Calculated properties

With r²SCAN with HSE06 band edges, we obtain for copper at an interstitial site (Cu_i) in wurtzite OZn (each chemical potential set to the energy per atom of the pure element) (remark: a lower state may be missing; not checked against measurements) a formation energy with the Fermi level at midgap of 1.78 eV and a ground-state defect charge for E_F − E_V = E_g/2 of 1 e. Calculations on gaseous Ru(CO)3(py) (name: tricarbonyl(pyridine)ruthenium) with ωB97X-D3(BJ) yield a zero-point vibrational energy (ZPVE) of 3.185 eV. With HISS, we obtain for oxygen-site sulfur (SO) in monoclinic O2Zr (O site type: 3 × Zr at mean 2.09 Å, spin polarization 0 μB at q = 0 and 1 μB at q = -1) (remark: this method missed its lab check) a (0/-) thermodynamic transition level above the valence band edge of 5.84 eV and a (0/-) thermodynamic transition level below the conduction band edge of 0.30 eV. Calculations on subsurface interstitial H under the Ru(0001) surface (the most weakly bound atom of an adsorbed layer of 10.5 H atoms/nm² (6 per cell), with the others left on the surface, most stable site up to 2.15 Å deep) with rev-vdW-DF2 yield a perpendicular height of hydrogen measured from the outermost atoms of the clean surface of -0.75 angstrom, a closest hydrogen–ruthenium contact distance of 1.82 angstrom, a minimum separation between this H and the remaining H adatoms of 2.40 angstrom and a QTAIM charge of H of -0.17 e.